Nb3B2 (P4/mbm), +2.4% biaxial strain in the (001) plane, other dimensions held; r2SCAN; mean nearest-neighbour distance 2.267 angstrom; minimum first-shell coordination distance d_min of Nb 2.483 angstrom; maximum first-shell bond length around niobium 2.859 angstrom
BiNbO4 (I4_1/a), on the lattice of BiVO4; HSE06; mean nearest-neighbour distance 1.929 angstrom; average distance from the Nb site to its 4 nearest neighbors 1.845 angstrom
BaNiTe2O8 (R-3), spins 120° spiral; PBEsol; mean nearest-neighbour distance 1.964 angstrom
Ga3Al4N3As4 (Imm2), +2.25% shear strain between [010] and [001]; r2SCAN; mean nearest-neighbour distance 2.159 angstrom; minimum first-shell coordination distance d_min of Al 2.009 angstrom; maximum first-shell bond length around aluminum 2.391 angstrom
Rh7Ge (Pmm2), on the lattice of Co7Ge; PBEsol; mean nearest-neighbour distance 2.466 angstrom; average distance from the Rh site to its 12 nearest neighbors 2.476 angstrom
In2Sn7 (P-31m), +1% biaxial strain in the (0001) plane, other dimensions held; r2SCAN; mean nearest-neighbour distance 3.359 angstrom; minimum first-shell coordination distance d_min of In 3.377 angstrom; maximum first-shell bond length around indium 3.463 angstrom
CaPd4O8 (R-3m), on the lattice of CaNi4O8; r2SCAN; mean nearest-neighbour distance 2.030 angstrom; average distance from the Pd site to its 6 nearest neighbors 2.018 angstrom
WMo3S4Te4 (P-6m2), +0.75% shear strain between [11-20] and [1-100]; r2SCAN+D3(BJ); mean nearest-neighbour distance 2.563 angstrom; minimum first-shell coordination distance d_min of Mo 2.438 angstrom; maximum first-shell bond length around molybdenum 2.692 angstrom
Co4Au5In (P4/mmm), on the lattice of Co4Pt5In; PBEsol; mean nearest-neighbour distance 2.624 angstrom; average distance from the Au site to its 12 nearest neighbors 2.694 angstrom
ZrSiTe, two-dimensional crystal, +3% uniaxial strain along a shortest lattice vector; r2SCAN; mean nearest-neighbour distance 2.802 angstrom; thickness t measured between outermost atomic centres 7.002 angstrom; minimum first-shell coordination distance d_min of Si 2.630 angstrom; maximum first-shell bond length around silicon 2.841 angstrom; lateral strain ε_lat (in-plane) -0.408 %
TiRuNi3Al3 (Amm2), +1.6% uniaxial strain along [100], other dimensions held; r2SCAN; mean nearest-neighbour distance 2.530 angstrom; minimum first-shell coordination distance d_min of Ti 2.529 angstrom; maximum first-shell bond length around titanium 2.983 angstrom
Rb2NbCl6 (Fm-3m), on the lattice of Rb2NbBr6; r2SCAN; mean nearest-neighbour distance 2.723 angstrom; mean first-shell distance ⟨R⟩ for the Cl site 2.427 angstrom